With GGA-PBEsol, we obtain for MnIrCoSi (F-43m) (pressure: 12 GPa) a net magnetic moment of 1.25 μB per atom.
Calculations on FeBi2 (I4/mcm) with HSE yield a net magnetic moment of 1.01 μB per atom.
Calculations on Mn3WV8 (P-4m2) with AM05 yield a net magnetic moment of 0.40 μB per atom.
With MGGAC, we obtain for SrCuO6I (P312) a net magnetic moment of 0.00 μB per atom.
With r2SCAN+rVV10, we obtain for YMn2Ga2C (P4/mmm) a net magnetic moment of 0.89 μB per atom.
Calculations on cubic double perovskite Sr2MnWO6 with HSE yield a net magnetic moment of 0.50 μB per atom.
Calculations on FePd4Au (Pmmm) with BLYP yield a net magnetic moment of 0.68 μB per atom.
With vdW-DF-cx, we obtain for Na3CrH6 (R-3) a net magnetic moment of 0.30 μB per atom.
Calculations on Fe3PtB2 (Fmm2) with r²SCAN yield a net magnetic moment of 1.27 μB per atom.
Calculations on Ca2ZrMnO6 (Fm-3m) with SCAN (remark: not the ground state) yield a net magnetic moment of 0.30 μB per atom.
With r2SCAN-L, we obtain for Mn2CoMoO6 (R3) (remark: doubtful) a net magnetic moment of 0.50 μB per atom.
Calculations on Ni5Ag (P4/mmm) with optB88-vdW yield a net magnetic moment of 0.47 μB per atom.
With MS1, we obtain for Ge2NiCl6 (P-3) a net magnetic moment of 0.22 μB per atom.
Calculations on Ba2IrZnO6 (Fm-3m) ((001)-plane biaxial strain: -2%) with HSE (remark: not the ground state) yield a net magnetic moment of 0.30 μB per atom.
Calculations on hexagonal Mn3Ge (P6_3/mmc) with HISS yield a net magnetic moment of 3.29 μB per atom. In the lab, Mn3Ge (D0_22, I4/mmm) shows a saturation moment per atom of 0.23 μB (298 K, composition Mn3.4Ge).
Calculations on CsKFeGeTe4 (I222) with PBEsol+SOC yield a net magnetic moment of 0.50 μB per atom.
With r²SCAN, we obtain for V3Co6Zn2Ga (Immm) a net magnetic moment of 0.34 μB per atom.
With SCAN+rVV10, we obtain for Na2MnSnS4 (I-4) a net magnetic moment of 0.00 μB per atom.
Calculations on Mn2AlSi (Immm) with GGA-PBEsol yield a net magnetic moment of 0.98 μB per atom.
Calculations on NbCoNiAl (F-43m) (uniaxial [111] strain of +2%) with optB88-vdW yield a net magnetic moment of 0.20 μB per atom.
Calculations on GdCuOSe (P4/nmm) (uniaxial [100] strain of +0.75%) with PBEsol+SOC yield a net magnetic moment of 1.74 μB per atom.
With OFR2, we obtain for MoNi2 (Fd-3m) (lattice fixed to that of NbNi2) a net magnetic moment of 0.09 μB per atom.
Calculations on wolframite-type NiMoO4 (P2/c) (-1% biaxial strain in the (010) plane) with HSE (remark: not the ground state) yield a net magnetic moment of 0.33 μB per atom.
Calculations on MnCu5 (Cmmm) with AM05 yield a net magnetic moment of 0.65 μB per atom.